orthorhombic FeNi₃ (Pmmn), -2% biaxial strain in the (001) plane / PBEsol / distance from nickel to the furthest atom in its first coordination sphere: 2.505 angstrom / strain perpendicular to the (001) plane: 1.770 %
orthorhombic NiLa₄O₈ (Cmmm), +1% uniaxial strain along [001] / r²SCAN / distance from nickel to the furthest atom in its first coordination sphere: 2.000 angstrom / average strain perpendicular to the loading direction: -0.307 %
orthorhombic InNiCoSb (Pmma), -3% biaxial strain in the (100) plane / PBEsol / distance from nickel to the furthest atom in its first coordination sphere: 2.603 angstrom / strain perpendicular to the (100) plane: 4.429 %
monoclinic Ni₃Rh₄ (Cm), at 7.5 GPa / r²SCAN / distance from nickel to the furthest atom in its first coordination sphere: 2.669 angstrom / relative change in volume ΔV/V_0: -2.908 %
Co2PtNi (Pmma) / PBEsol / distance from nickel to the furthest atom in its first coordination sphere: 2.685 angstrom
Co4Ni (Immm), -1% biaxial strain in the (100) plane / PBEsol / distance from nickel to the furthest atom in its first coordination sphere: 2.453 angstrom / strain perpendicular to the (100) plane: 0.701 %
Hf8Ni4As3P (Cm), +0.75% biaxial strain in the (001) plane / r²SCAN / distance from nickel to the furthest atom in its first coordination sphere: 3.004 angstrom / strain perpendicular to the (001) plane: -0.680 %
monoclinic AlNiCl₆ (C2/m), +4.5% biaxial strain in the (100) plane / r2SCAN+rVV10 / distance from nickel to the furthest atom in its first coordination sphere: 2.388 angstrom / strain perpendicular to the (100) plane: -1.974 %
orthorhombic Ni₂Co₃Rh (Amm2), -1.2% biaxial strain in the (001) plane / PBEsol / distance from nickel to the furthest atom in its first coordination sphere: 2.618 angstrom / strain perpendicular to the (001) plane: 1.046 %
monoclinic Ni₂Co (C2/m), -3% uniaxial strain along [010] / PBEsol / distance from nickel to the furthest atom in its first coordination sphere: 2.505 angstrom / average strain perpendicular to the loading direction: 1.165 %
monoclinic NiRu₅Si₆ (C2/m), -1% uniaxial strain along [010] / r²SCAN / distance from nickel to the furthest atom in its first coordination sphere: 2.499 angstrom / average strain perpendicular to the loading direction: 0.388 %
monoclinic NiRu₃W₂ (Cm), -2.4% biaxial strain in the (100) plane / r²SCAN / distance from nickel to the furthest atom in its first coordination sphere: 3.115 angstrom / strain perpendicular to the (100) plane: 3.270 %
monoclinic NiCr₅Te₈ (P2/m), -1% biaxial strain in the (001) plane / PBEsol / distance from nickel to the furthest atom in its first coordination sphere: 2.963 angstrom / strain perpendicular to the (001) plane: 1.012 %
orthorhombic In₄AgNi₇ (Imm2), at 2.5 GPa / r²SCAN / distance from nickel to the furthest atom in its first coordination sphere: 3.003 angstrom / relative change in volume ΔV/V_0: -1.659 %
Pt2Mo-type Ni₂V, +2.4% biaxial strain in the (001) plane / r²SCAN / distance from nickel to the furthest atom in its first coordination sphere: 2.563 angstrom / strain perpendicular to the (001) plane: -1.607 %
monoclinic Ni₂Mn (P2₁/m), -3% uniaxial strain along [100] / PBEsol / distance from nickel to the furthest atom in its first coordination sphere: 2.502 angstrom / average strain perpendicular to the loading direction: 0.757 %
Fe2CoNiGe8 (Immm) / PBEsol / distance from nickel to the furthest atom in its first coordination sphere: 2.332 angstrom
orthorhombic Ni₅Co₄FeMn₂ (Pmm2) / PBEsol / distance from nickel to the furthest atom in its first coordination sphere: 2.488 angstrom
Sc2HfNiCu2Al3 (Amm2), +2.4% biaxial strain in the (001) plane / r²SCAN / distance from nickel to the furthest atom in its first coordination sphere: 2.821 angstrom / strain perpendicular to the (001) plane: -2.007 %
monoclinic NiN₄H₆O₄ (C2/m), at 4 GPa / r2SCAN+rVV10 / distance from nickel to the furthest atom in its first coordination sphere: 1.879 angstrom / relative change in volume ΔV/V_0: -15.63 %
orthorhombic Ni₃CoSi₄ (Pmc2₁), -1.5% biaxial strain in the (001) plane / r²SCAN / distance from nickel to the furthest atom in its first coordination sphere: 2.699 angstrom / strain perpendicular to the (001) plane: 1.500 %
monoclinic Al₅NiAgBa (C2/m), +1.5% uniaxial strain along [010] / r²SCAN / distance from nickel to the furthest atom in its first coordination sphere: 2.510 angstrom / average strain perpendicular to the loading direction: -0.251 %
orthorhombic nickel germanide / r²SCAN / distance from nickel to the furthest atom in its first coordination sphere: 2.831 angstrom
monoclinic NiIrZr₂Ge₄ (Pm), -1.5% uniaxial strain along [001] / r²SCAN / distance from nickel to the furthest atom in its first coordination sphere: 2.471 angstrom / average strain perpendicular to the loading direction: 0.627 %
Co5Ni3 (Cmmm), +0.75% uniaxial strain along [100] / r²SCAN / distance from nickel to the furthest atom in its first coordination sphere: 2.495 angstrom / average strain perpendicular to the loading direction: -0.333 %
orthorhombic AgCuNi₁₂Zn₂ (Cmmm), -0.75% biaxial strain in the (001) plane / PBEsol / distance from nickel to the furthest atom in its first coordination sphere: 2.621 angstrom / strain perpendicular to the (001) plane: 0.675 %
orthorhombic NiYb₂BaO₅ (Immm) / HSE06 / distance from nickel to the furthest atom in its first coordination sphere: 1.864 angstrom
monoclinic NiMnPd₆S₈ (P2/m), +0.5% uniaxial strain along [100] / r²SCAN / distance from nickel to the furthest atom in its first coordination sphere: 2.208 angstrom / average strain perpendicular to the loading direction: -0.166 %
monoclinic Ga₂Ni₄La₃ (C2/m), +0.8% biaxial strain in the (100) plane / r²SCAN / distance from nickel to the furthest atom in its first coordination sphere: 3.229 angstrom / strain perpendicular to the (100) plane: -1.121 %
Co3NiAl2 (Cm), -1.6% biaxial strain in the (100) plane / r²SCAN / distance from nickel to the furthest atom in its first coordination sphere: 2.626 angstrom / strain perpendicular to the (100) plane: 2.467 %
monoclinic CuPt₄NiCo₄ (Cm), at 4.5 GPa / PBEsol / distance from nickel to the furthest atom in its first coordination sphere: 2.756 angstrom / relative change in volume ΔV/V_0: -1.778 %
monoclinic Ni₃Pt₂Co₂ (C2/m), +2.4% uniaxial strain along [010] / PBEsol / distance from nickel to the furthest atom in its first coordination sphere: 2.617 angstrom / average strain perpendicular to the loading direction: -0.860 %